DFT results

At the rev-vdW-DF2 on r2SCAN+rVV10 geometries level, the reaction Ge-S + H2O → Ge-OH + H-S of one molecule with one Ge-S bond in a-GeS₂ (lowest of all such bonds tested) (remark: the same calculation in r2SCAN+rVV10 missed its lab check on reaction energies; a learned potential made the glass; the attacked bond doesn't fully break) shows an E(product) − E(empty glass) − E(free molecule) of -0.66 eV.
According to r2SCAN-D4//ωB97X-D3(BJ), the gas-phase dissociation BMe(NMe2) → B(NMe2) + CH3 (remark: not checked against measurements) has a ΔE_diss(0 K) of 3.09 eV.
According to r2SCAN+rVV10, H2 adsorbed on amorphous Si3N4 with 4.3 NH2 and 4.3 NH per nm², carrying the product of N-H* + WF6 → N-WF5* + HF (1.16 nm² cell) (remark: not checked against measurements; one patch of a glass that a learned potential made; the precursor's own reaction is doubtful; the slab has a lower form) has a non-dissociative adsorption energy (negative if bound) of -0.09 eV.
According to r2SCAN+rVV10//rev-vdW-DF2, the sublimation 1/2 Zn2(C10H14NO)2(Et)2(s) → ZnC12H19NO(g) (C10H14NO has SMILES Cc1cccc(CC(C)(C)[O-])n1) (molecular crystal, space group P1, 1 formula unit per primitive cell) (remark: the same calculation in rev-vdW-DF2 missed its lab check on differences between like compounds) has a sublimation energy at 0 K without ZPE of 173.9 kJ mol⁻¹ and a sublimation enthalpy at 298 K from the static energy with a −2RT correction of 168.9 kJ mol⁻¹.
According to rev-vdW-DF2, the NH₃ adlayer on the Al-terminated Al₃Ti(110) surface (cell cross-section 1.4 nm^2) has a work function at a coverage of 0.7 per nm² of 3.60 eV, a q_Bader per adsorbate (average, 0.7 nm⁻²) of -0.05 e, a work function at a coverage of 2.9 per nm² of 2.37 eV, a q_Bader per adsorbate (average, 2.9 nm⁻²) of -0.12 e, a work function at a coverage of 4.3 per nm² of 2.21 eV and a q_Bader per adsorbate (average, 4.3 nm⁻²) of -0.18 e.
According to r2SCAN+rVV10, rs-Al₀.₇₅Sc₀.₂₅N doped with 18.8 cat.% Ca and compensated by V_N on 6.25% of the N sites (fully relaxed, single Al₂₇Sc₁₂Ca₉N₄₅ SQS) has an effective coordination number of aluminum of 4.4, a mean Al bond length of 1.973 Å, an effective coordination number of scandium of 5.0, a mean Sc bond length of 2.183 Å, an effective coordination number of calcium of 5.2 and a mean Ca bond length of 2.393 Å.
At the HSE06 (partly with r2SCAN force constants) + T-matrix and Boltzmann transport level, Mn on Al's site in alpha-Al2O3 (R-3c) (charge -1, 5 unpaired electrons, no free-carrier scattering, 1e20 defects/cm³) (remark: the same calculation in r2SCAN missed its lab check on dopants that give free carriers; the defect's scattering is probably a little low; leaves out scattering by the defect's spin or reorientation) shows a ⟨τ_ph-def⁻¹⟩ at 2 THz of 0.32 ns⁻¹, a ⟨τ_ph-def⁻¹⟩ at 3 THz of 2.2 ns⁻¹, a ⟨τ_ph-def⁻¹⟩ at 4 THz of 15 ns⁻¹, a ⟨τ_ph-def⁻¹⟩ at 6 THz of 160 ns⁻¹, a ⟨τ_ph-def⁻¹⟩ at 8 THz of 98 ns⁻¹ and a ⟨τ_ph-def⁻¹⟩ at 12 THz of 120 ns⁻¹.
At the HSE06 level, an interstitial H atom complexed with an interstitial N atom (Hᵢ–Nᵢ) in baddeleyite-type HfO₂ (spin-polarized, total moment 0 μB at charge state +2 and 1 μB at charge state +1, not the lowest-energy structure but a metastable one at charge state +1) (remark: one charge is never the lowest (negative U); such values missed their lab check) shows a relaxation energy in charge state +2, from the equilibrium geometry of charge state +1 of 1.13 eV, a Huang–Rhys S of the final charge state +2 after a vertical transition at the geometry of charge state +1 of 30, an effective harmonic phonon energy of the q = +2 potential energy curve in the +2/+1 configuration coordinate diagram of 32 meV and an effective harmonic phonon energy of the q = +1 potential energy curve in the +2/+1 configuration coordinate diagram of 31 meV.